Compound, Symmetry, Functional, Result, experiment
ScCoAl2, P4/mmm, DFT (r2SCAN), ρ_calc 4.315 g/cm3; mean nearest-neighbour (NN) spacing 2.704 angstrom; average distance between Sc and its 8 nearest neighbours 2.764 angstrom; average distance between Co and its 8 nearest neighbours 2.764 angstrom, -
LaPdSn, P-6m2, DFT (r2SCAN), ρ_calc 7.965 g/cm3; mean nearest-neighbour (NN) spacing 2.941 angstrom; cell length a 4.730 angstrom; length of lattice vector c 3.917 angstrom; avg. NN distance at the Sn site (3 neighbors) 2.731 angstrom, -
Rb2PdF3Br, Amm2, DFT-PBEsol, ρ_calc 4.382 g/cm3; mean nearest-neighbour (NN) spacing 2.279 angstrom; cell length a 3.846 angstrom; length of lattice vector b 10.11 angstrom; length of lattice vector c 8.072 angstrom; avg. NN distance at the Rb site (6 neighbors) 2.878 angstrom, -
LiAl2NbO6, R3, DFT-PBEsol, ρ_calc 4.381 g/cm3; mean nearest-neighbour (NN) spacing 1.895 angstrom; cell length a 4.967 angstrom; length of lattice vector c 13.29 angstrom; avg. NN distance at the Al site (3 neighbors) 1.879 angstrom, -
YSc4GaN6, P-3m1, DFT (r2SCAN), ρ_calc 5.024 g/cm3; mean nearest-neighbour (NN) spacing 2.253 angstrom; cell length a 3.215 angstrom; length of lattice vector c 15.60 angstrom; avg. NN distance at the Ga site (6 neighbors) 2.196 angstrom, -
rock-salt ZnTe, Fm-3m, DFT (r2SCAN), ρ_calc 6.819 g/cm3; mean nearest-neighbour (NN) spacing 2.864 angstrom; cell length a 5.728 angstrom; avg. NN distance at the Zn site (6 neighbors) 2.864 angstrom, "ZnTe (cubic, F-43m): density = 5.636 g/cm³ (single crystal, 298 K)"
BaPb3F8, Pm-3m, hybrid DFT (HSE06), ρ_calc 6.951 g/cm3; mean nearest-neighbour (NN) spacing 2.594 angstrom; cell length a 6.015 angstrom; average distance between Pb and its 8 nearest neighbours 2.589 angstrom, -
Na2HgTe, Fm-3m, hybrid DFT (HSE06), ρ_calc 5.566 g/cm3; mean nearest-neighbour (NN) spacing 3.310 angstrom; cell length a 7.643 angstrom; avg. NN distance at the Na site (8 neighbors) 3.310 angstrom, -